Cd2SSe2Sn in #156, fixed Cd2ZnSSe2 cell by DFT-PBEsol => min. optical phonon freq. at Γ (imag. as negative) -46.84 cm⁻¹
Ti-Pd compound TiPd7 in #225, biaxially strained by -1.5% in the (001) plane by EAM (force field) => elastic strain energy 2.630 meV atom⁻¹, average in-plane stress (tensile positive) -1.938 GPa
lanthanum rhodium antimonide La2Rh2Sb in #71 by OFR2 => ΔH_f -0.93 eV per atom
CsNO2 in #44 by r²SCAN+D3(BJ) => min. optical phonon freq. at Γ (imag. as negative) -72.17 cm⁻¹, ⟨ε_∞⟩ 2.086, long-wavelength refractive index n_∞ averaged over polarisation directions 1.444
Ba-Mg compound BaMg in #221 by PET-OMAD-S (machine-learned potential) => Voigt–Reuss–Hill shear modulus 9.90 GPa, Young's modulus E in the Hill approximation 24.74 GPa, c11 23.16 GPa, c12 13.04 GPa, c44 15.49 GPa, isotropic Poisson ratio (VRH) 0.249
CoAu5 in Cmmm by r²SCAN-L (remark: not the ground state) => net spin moment 0.32 μ_B/atom
yttrium palladium telluride YPd5Te in #123 by DFT-r2SCAN => atomic volume 18.3 Å3/atom
PtPdSi in P4/nmm by r²SCAN-L => atomic volume 14.9 Å3/atom
Pd-Au compound Pd3Au in #139, external pressure of 8 GPa by DFT-r2SCAN => theoretical electronic band gap 0.00 eV
mercury zinc telluride HgZn4Te5 in #160, external pressure of 2 GPa by DFT-PBEsol => min. optical phonon freq. at Γ (imag. as negative) 18.57 cm⁻¹
GeSi5 in #44 by DFT-PBEsol => Voigt–Reuss–Hill shear modulus 60.18 GPa, Young's modulus E in the Hill approximation 147.5 GPa, isotropic Poisson ratio (VRH) 0.226, Vickers hardness H_V from an empirical formula 9.087 GPa, polycrystalline longitudinal sound velocity 7.674 km/s
titanium molybdenum silicide Ti2MoSi6 in #21 by PET-OMAD-S (machine-learned potential) => ΔH_f -0.64 eV per atom
pyrochlore Lu2O7V2, external pressure of 9 GPa by DFT-r2SCAN => atomic volume 10.6 Å3/atom
AsNY2 in #123, external pressure of 10 GPa by DFT-HSE06 => atomic volume 18.3 Å3/atom
Hg4CdS5 in I-4m2 by DFT (LDA) => ΔH_f -0.35 eV per atom
delafossite CoO2Pd in #166, applied [11-20]–[0001] shear of +1.2% by DFT-r2SCAN => ⟨d_NN⟩ 1.918 Å, min. Co–1NN distance 1.891 Å, longest Co bond length in the first coordination shell 1.894 Å